Simulation summary

PET-MAD-S 1.6 (machine-learned potential) run on tetragonal AgLaTe (space group P4/nmm), uniaxial strain ∥ [100]: +1.5% (remark: without LO-TO splitting) finished: highest optical phonon frequency at Γ = 133 cm⁻¹